DFT results

GGA-PBEsol run on zirconium titanium palladium silicide ZrTi2PdSi4 [Pm, no. 6], uniaxial strain ε = -3% along [010] finished: volume = 15 Å³ per atom
PET-OMAD-S (machine-learned potential) run on InBAsSb [R3m, no. 160] finished: lowest optical phonon at the zone centre (negative if imaginary) = 54.39 cm⁻¹
GGA-PBE run on ordered Mg0.5Zn0.5O [P3m1, no. 156], uniaxial strain ε = -0.8% along [11-20] finished: energy relative to the unstrained cell = 0.330 meV/atom, uniaxial stress, positive in tension = -0.978 GPa
MACE-MPA-0 (machine-learned potential) run on ordered Ga1.5Al0.5BN3 [Cm, no. 8] finished: lowest optical phonon at the zone centre (negative if imaginary) = -176.6 cm⁻¹
r²SCAN run on Ga2SbCl [P-6m2, no. 187] (remark: doubtful: it includes the strain energy of another functional's geometry) finished: formation energy = -0.2 eV per atom
MS2 run on InSe [P63/mmc] finished: density of states within about 0.2 eV of the Fermi level = 0.360 states/eV per atom
SevenNet-l3i5 (machine-learned potential) run on Ti4Al2CN [P-3m1, no. 164] finished: formation energy = -1.0 eV per atom
GGA-PBEsol run on rubidium thorium copper sulfide RbThCuS3 [Cmcm, no. 63] finished: volume = 25 Å³ per atom